Calculated properties

Q: What does r²SCAN give for Ti2Nb2CrN5 (space group R-3m, no. 166) (ordering with R-3m symmetry, 43% of pairs unlike) (remark: doubtful)?
A: The configurational energy relative to the ordered R-3m structure containing 29% unlike pairs is -3.810 meV atom⁻¹.

Task: estimate the r²SCAN result for Mn2Fe3Pd3 (space group R-3m, no. 166) (remark: not the ground state).
Answer: atomic volume 14.0 A^3/atom

Q: What does PET-OMat-S (machine-learned potential) give for CuNi2AuIn2 (space group Cmmm, no. 65) (remark: without LO-TO splitting)?
A: The top zone-centre optical mode is 242 cm^-1.

Q: What does HSE06+D3 give for AlGaSe2 (space group Cm)?
A: The atomic volume is 25.3 A^3/atom.

Task: estimate the r²SCAN+D3(BJ) result for C8H6N2O2Te4 (space group P-1, no. 2) (at 8 GPa).
Answer: lattice parameter a 3.605 Å, b-axis lattice constant 6.433 Å, unit cell dimension c 11.10 Å, ρ 4.574 g/cm³, ⟨d_NN⟩ 1.367 Å and shortest H–X distance (X in the first shell) 1.084 Å

Task: estimate the LDA result for C7H9NO2Se (space group P1, no. 1) (+2.4% uniaxial strain parallel to [001]).
Answer: theoretical minimum direct band gap 4.011 eV

Task: estimate the LDA result for L12 uranium trialuminide (+0.75% uniaxial strain parallel to [001]) (remark: not the ground state).
Answer: density of electronic states g(E) within roughly 0.2 eV on either side of the Fermi level 1.586 states/eV per atom, spin polarization P close to the Fermi level 36.82 % and max. atomic spin moment m_s 1.646 μB

Q: What does r²SCAN+D3(BJ) give for PtN2O2 (space group R-3m, no. 166) (-1.2% uniaxial strain parallel to [1-100])?
A: The atomic volume is 13.4 A^3/atom.